We ran HSE on Si replacing Ge (Si_Ge) (site 4 of 12) in monoclinic ordered Sn₀.₂₅Ge₀.₇₅ (Cm) (1 of 36 replaced) (remark: doubtful: it includes the strain energy of another functional's geometry) and found that its substitutional energy is 0.14 eV.
When the (0001) face of hexagonal Au₂Sb (P6₃/mmc) (8.6 Å thin film) is calculated with r²SCAN+SOC, the surface formation energy is 1.19 J/m^2.
When Cd substituting for Al in NbCo4Al (F-43m) (1 in 4) is calculated with r²SCAN, the N(E) within ~0.4 eV of E_F is 0.969 states/eV per atom, the spin polarization around the Fermi energy is -47.02 %, the M_tot per cell is 23.72 μ_B and the largest on-site spin moment is 1.694 μ_B.
We ran r²SCAN on Sb substituting for W (next to 6 Se) in WMoSeTe3 (P3m1) (25% Sb) and found that its calculated occupied-unoccupied gap is 0.000 eV.
We ran SevenNet-l3i5+D3(BJ) (machine-learned potential) on monoclinic As₂SO₂ (C2) and found that its cell volume per atom is 19.1 Å³ per atom.
We ran HSE on Fe replacing Ga (Fe_Ga) in chalcopyrite AgGaSe₂ (I4̄2d) (dopant: Fe, 10%) and found that its a-axis lattice constant is 6.020 Å, its cell parameter along the c axis is 11.08 Å, its average nearest-neighbor distance at the 4-coordinate dopant site is 2.414 Å and its volumetric strain based on volume per atom is -0.107 %.
We ran r²SCAN on the (100) face of tetragonal Pd₆ZnSi (I4/mmm) (8.1 Å thin film) and found that its calculated band gap is 0.00 eV.
We ran PET-OMat-S (machine-learned potential) on orthorhombic CuAgIn₂Sb₂S₈ (Imm2) and found that its G_H is 20.11 GPa, its Young's modulus E in the Hill approximation is 54.48 GPa, its maximum zone-centre vibrational frequency of the computational cell is 323.3 1/cm, its energy relative to the composition-weighted average of AgInSbS₄ and CuInSbS₄ in their Imma forms is 4.250 meV atom⁻¹, its Hill-averaged Poisson ratio is 0.354 and its longitudinal sound speed in the polycrystalline material is 4.358 km/s.
When monoclinic Hf₂PdNiSi₄ (Pm) is calculated with HSE, the N(E) within ~0.4 eV of E_F is 0.369 states/eV per atom.
When a neutral Sb interstitial (Sbᵢ) in trigonal Ba₆RhSb₂ (P31m) (27-site supercell, all Δμ = 0 relative to the elemental phases) is calculated with vdW-DF3-opt1 (remark: doubtful: it includes the strain energy of another functional's geometry), the energy of formation is -1.96 eV.
We ran r²SCAN on Bi replacing Te (Bi_Te) (next to 3 Cd and 1 Mg) in rhombohedral MgCd₃HgTe₅ (R3m) (1 of 20 replaced) and found that its a-axis lattice constant is 4.620 Å, its cell parameter along the c axis is 56.99 Å, its average nearest-neighbor distance at the 4-coordinate dopant site is 2.867 Å and its volumetric strain based on volume per atom is 0.307 %.
When W replacing Sn (W_Sn) in tetragonal Sn₂TiO₄ (P4₂/mbc) (1 of 8 replaced) is calculated with PBEsol+U (remark: doubtful: the moment doesn't fit the electron count, so bands are partly filled on this k-mesh), the M_tot per cell is 1.333 μ_B and the largest on-site spin moment is 0.296 μ_B.
When In replacing Pb (In_Pb) in trigonal Ti₆Pb₂O (P3̄m1) (1 of 6 replaced) is calculated with PBEsol+DMFT, the max. long-lived d moment (PM state) is 0.307 μ_B and the highest instantaneous on-site magnetic moment of the d electrons is 1.676 μ_B.
We ran LDA on neutral antisite B on the P sublattice (B_P) in tetragonal B₂NP (P4̄m2) (supercell size: 64 atoms) (remark: doubtful: the k-points may have missed a band edge, or a crossing of bands) and found that its calculated occupied-unoccupied gap is 0.059 eV.
When the (112̄0) face of rhombohedral B₄P₂AsSb (R3m) (6.7 Å thin film) is calculated with GGA-PBEsol, the electron affinity (EA) is 4.89 eV.
When Cd replacing Au (Cd_Au) in tetragonal Ba₂LaAu (P4mm) (1 of 8 replaced) is calculated with GGA-PBEsol, the N(E) within ~0.4 eV of E_F is 1.319 states/eV per atom.